Calculated properties

Formula & Symmetry & Theory & Surface energy σ [J/m²] \\
\hline
Ir$_2$Ba(210) & Fd$\bar{3}$m, #227 & GGA-PBE & 0.7 \\